DFT results

At the r2SCAN+U level, Ba2CoTcO6 (Fm-3m) shows a mass per unit volume of 6.67 g/cm^3. According to r2SCAN+U, the lead iron fluoride PbFeF5 (No. 15) has a mass per unit volume of 5.31 g/cm^3 and a ΔE vs. competing phases of 35 meV atom⁻¹. At the r²SCAN level, CaFe12 (I4/mmm) shows a mass per unit volume of 6.83 g/cm^3, a ΔE vs. competing phases of 136 meV atom⁻¹, an E_coh of 4.33 eV per atom and a density of states at the Fermi level of 0.74 per eV per atom. At the r2SCAN+rVV10 level, Cr5Ga (C2/m) shows a mass per unit volume of 7.06 g/cm^3, a ΔE vs. competing phases of -13 meV atom⁻¹ and an E_coh of 3.69 eV per atom. At the r²SCAN level, the copper iron chromium sulfide CuFeCr4S8 (No. 216) shows a mass per unit volume of 3.99 g/cm^3, a ΔE vs. competing phases of -20 meV atom⁻¹ and an E_coh of 4.24 eV per atom. According to r2SCAN+rVV10, VTiSe2I2 (No. 44) has a mass per unit volume of 5.35 g/cm^3, a ΔE vs. competing phases of 15 meV atom⁻¹ and an E_coh of 4.09 eV per atom. According to GGA-PBE, HoSbTe (No. 129) has a mass per unit volume of 8.17 g/cm^3, a ΔE vs. competing phases of -45 meV atom⁻¹ and a density of states at the Fermi level of 0.26 per eV per atom. At the r2SCAN+U level, NaFeGe2O6 (C2/c) shows a mass per unit volume of 4.51 g/cm^3. At the r2SCAN+U level, the rubidium manganese fluoride Rb4Mn3F11 (No. 99) shows a mass per unit volume of 3.91 g/cm^3 and a ΔE vs. competing phases of 42 meV atom⁻¹. At the r²SCAN level, the cesium silver chromium telluride Cs3Ag2CrTe3 (No. 129) shows a mass per unit volume of 5.45 g/cm^3, a ΔE vs. competing phases of 83 meV atom⁻¹ and an E_coh of 2.71 eV per atom. At the r2SCAN+U+rVV10 level, TlVI4 (I41/a) shows a mass per unit volume of 5.16 g/cm^3 and a ΔE vs. competing phases of 104 meV atom⁻¹. At the r²SCAN level, Mn4NaHTe4 (No. 82) shows a mass per unit volume of 5.42 g/cm^3 and an E_coh of 3.08 eV per atom. According to r²SCAN, NbThO4F (No. 15) has a mass per unit volume of 6.18 g/cm^3, a ΔE vs. competing phases of 243 meV atom⁻¹ and an E_coh of 6.87 eV per atom. At the r2SCAN+rVV10 level, CsLiMn2As2 (P4mm) shows a mass per unit volume of 4.43 g/cm^3, a ΔE vs. competing phases of 35 meV atom⁻¹ and an E_coh of 3.22 eV per atom. In the lab, Li2CrO4 (phenacite structure, R-3) shows a density of 2.426 g/cm³. According to r²SCAN, Li2CrO4 (I-42d) has a mass per unit volume of 2.67 g/cm^3, a ΔE vs. competing phases of 13 meV atom⁻¹ and an E_coh of 4.70 eV per atom. Experimentally, Bi2Ni3S2 (parkerite, Pmc21) has a density of 8.4 g/cm³. According to r2SCAN+rVV10, parkerite (Bi2Ni3S2) has a mass per unit volume of 8.67 g/cm^3, a ΔE vs. competing phases of -19 meV atom⁻¹, an E_coh of 4.05 eV per atom and a density of states at the Fermi level of 0.29 per eV per atom.